First-principles data

trigonal CoPdNi2(11-20) slab (space group #156), 7.7 Å slab by EAM (force field) => surface energy γ 1.84 J m-2
hexagonal Ti4C2GeSn(11-20) slab (space group #187), 4.7 Å slab by HSE06 (remark: doubtful: it includes the strain energy of another functional's geometry) => surface energy γ 2.30 J m-2
monoclinic Cs2BaI4(001) slab (space group #12), 9.3 Å slab by HSE12 (remark: doubtful: it includes the strain energy of another functional's geometry) => surface energy γ 0.09 J m-2
trigonal MnPbTeO6(11-20) slab (space group #149), 10.2 Å slab by r²SCAN (remark: not the ground state) => surface energy γ 1.13 J m-2
tetragonal Ag2CuSbSe4(100) slab (space group #121), 11.5 Å slab by PBEsol => surface energy γ 0.46 J m-2
tetragonal WPt3Cu2(110) slab (space group #123), 3.9 Å slab by MS-PBEl (remark: doubtful: it includes the strain energy of another functional's geometry) => surface energy γ 2.32 J m-2
orthorhombic BeHg2Te3(100) slab (space group #36), 13.1 Å slab by GAM (remark: doubtful: it includes the strain energy of another functional's geometry) => surface energy γ 0.07 J m-2
Y5PdAl4 (space group P4/mmm), (110) surface, 5.0 Å film by PET-MAD-S 1.6 (machine-learned potential) => surface energy γ 1.15 J m-2
monoclinic AuZn5(010) slab (space group #11), 16.0 Å slab by HSE06 (remark: doubtful: it includes the strain energy of another functional's geometry) => surface energy γ 0.95 J m-2
tetragonal BaPd2Au4(101) slab (space group #139), 12.9 Å slab by r²SCAN => surface energy γ 1.04 J m-2
tetragonal KAg2PSe4(100) slab (space group #121), 10.3 Å slab by r²SCAN => surface energy γ 0.18 J m-2
RuNi2Cu2 (space group R-3m), (11-20) surface, 7.7 Å film by PBEsol => surface energy γ 2.49 J m-2
orthorhombic Ta11W(010) slab (space group #65), 20.8 Å slab by HISS (remark: doubtful: it includes the strain energy of another functional's geometry) => surface energy γ 2.83 J m-2
Al2O3 (space group Cmc21), (100) surface, 19.4 Å film by SCAN+rVV10 (remark: doubtful: it includes the strain energy of another functional's geometry) => surface energy γ 2.10 J m-2 [measured: Al2O3 (phase not stated): mean surface energy = 0.905 J/m² (face)]
tetragonal Zr4Mn(110) slab (space group #87), 11.0 Å slab by MACE-MPA-0 (machine-learned potential) => surface energy γ 1.33 J m-2
BeGeAs2 (space group I-42d), (110) surface, 3.8 Å film by HSE06 => surface energy γ 0.72 J m-2